Compound & Space group & Theory & Smallest vertical gap relative to the band gap E$_g$, both from DD-r2SCANH [eV] \\
\hline
monoclinic yttrium disilicate & P2$_1$/m & DD-r2SCANH with spin-orbit coupling & 0.12 \\
hexagonal aluminum orthoborate & P6$_3$22 & DD-r2SCANH & 0.44 \\
CuGaSi2As4 & I-4 & DD-r2SCANH with spin-orbit coupling & 0.22 \\
tetragonal lithium oxide & P4$_2$/mnm & DD-r2SCANH & 0.00 \\
RbTiF₅ & Imma, no. 74 & DD-r2SCANH with spin-orbit coupling & 0.01 \\
delafossite CuAlO2 & R-3m & DD-r2SCANH with spin-orbit coupling & 0.52 \\
PbSi2O6 & C2/c & DD-r2SCANH with spin-orbit coupling & 0.13 \\
rhombohedral platinum disulfide & R$\bar{3}$m & DD-r2SCANH with spin-orbit coupling & 0.21 \\